Computed values

clean Ru(0001) surface, surface Ru atom (bonded to 9 Ru, and to O of the adsorbate; 0.1 Å above the adsorbate-free surface's top heavy atom; one of 2 alike) beside intact adsorbed (3-aminopropyl)triethoxysilane, adsorption density 0.63 nm⁻² by r2SCAN on r2SCAN+rVV10 geometries → ground-state QTAIM charge of Ru 0.07 e, final-state Bader charge of Ru, including the core-hole charge -0.20 e